wurtzite AlN (P63mc), Si on Al's site next to a vacancy of N, charge -3, spin 1/2, about Cs symmetry, nucleus: Al with 3 N at 1.91 to 1.93 Å and 1 Si at 2.33 Å, 2.33 Å from the atom with the most spin, mean of 2 alike by HSE => quadrupole coupling eQVzz/h of ²⁷Al -7.22 MHz, field-gradient asymmetry η 0.56, net spin on the atom (in its Voronoi cell) 0.102 electrons, net s spin on the atom (in its PAW sphere) 0.010 electrons, net p spin on the atom (in its PAW sphere) 0.018 electrons, net d spin on the atom (in its PAW sphere) 0.006 electrons